Computed values

Compound  Space group  Functional  Result
rhombohedral Ti₂Ru₃As₂  #160  HSE06+SOC  Seebeck coefficient S of the undoped material at 600 K 74 uV/K; Seebeck coefficient S of the undoped material at 900 K 132 uV/K
monoclinic BaFe(AsO₄)₂  #12  r2SCAN+U  net magnetic moment μ 0.00 μB/atom